Simulation summary

Crystal  Symmetry  Case  Theory  Remark  Result  experimental value
Sn2RbKO3  No. 166  V_K^0, 28-atom host supercell  DFT (PBEsol)  -  average nearest-neighbor outward relaxation at the defect site 0.174 Å; maximum change in position of a host atom 0.174 Å  -
Si2GeO6  C2  -  MACE-MPA-0 (machine-learned potential)  -  volume per atom 14 Å³/atom  -
Rh  Fm-3m  (111) surface, 10.9 Å film  DFT (PBEsol)  -  work function 5.3 eV  work function 5.2 eV (single crystal, (111) face)
Sn2CuAgNi4  No. 166  Co_Ni (next to 1 Ag, 3 Cu, 6 Ni and 4 Sn), +1.6% (0001) biaxial strain ({111} of the parent cubic lattice), 6.25% Co-doped  PW91  -  density of states N(E) averaged over approximately E_F ± 0.4 eV 0.639 states/eV per atom; near-E_F spin polarization -6.36 %; total magnetic moment per cell 1.078 μB; largest atomic spin magnetic moment 0.917 μB  -
FeCr2O4  Fd-3m  -  r2SCAN+rVV10  doubtful  density of states N(E) averaged over approximately E_F ± 0.4 eV 0.385 states/eV per atom; near-E_F spin polarization 98.62 %  -
Bi3SbTe6  No. 6  free-standing 2D crystal, N = 2 layers  HSE06@PBE  -  VBM depth below vacuum 5.2 eV  -
SnZrHf2O8  No. 6  -  DFT (PBEsol)  -  formation energy per atom -3.2 eV per atom  -
HfAl2PbO6  No. 164  -  HSE06 hybrid DFT  -  theoretical energy band gap 2.3 eV  -
WC-type niobium nitride  -  -  r2SCAN meta-GGA  -  density of states N(E) averaged over approximately E_F ± 0.4 eV 0.100 states/eV per atom  -
Al12Mo  No. 204  (001) slab, 11.3 Å thin film  optB88-vdW  doubtful: the k-mesh, or the interpolation on it, may be too coarse  density of states N(E) averaged over approximately E_F ± 0.2 eV 0.438 states/eV per atom  -
1T-vanadium ditelluride  -  -  PET-OMat-S (machine-learned potential)  doubtful: it includes the strain energy of another functional's geometry  formation energy per atom -0.3 eV per atom  -
HfAuGa  P-6m2  (11-20) surface, 6.7 Å film  vdW-DF2  -  density of states N(E) averaged over approximately E_F ± 0.4 eV 0.782 states/eV per atom  -